DFT results

Crystal	System	Functional	Remark	Vacuum level (VL) shift due to the adsorbate, referenced to the adsorbate-free surface [eV]
(101)-oriented α-cristobalite SiO2 with a single-silanol surface concentration of 4.9 × 10¹⁴ cm⁻²	adsorbed product of the step O-La(C5H5)2* + O3 → O-La(C5H5)(C5H5O3)* (earlier: LaCp3 binds at O-H and loses Cp as CpH), at a coverage of 0.61/nm²	r2SCAN on r2SCAN+rVV10 geometries	the product may have lower forms	0.15
clean (-111)-oriented monoclinic HfO2 surface	reacted SiI4 (split into I3Si (on Hf and O) and I (on Hf)), at a coverage of 0.76/nm²	r2SCAN on r2SCAN+rVV10 geometries	other products may be lower	-0.03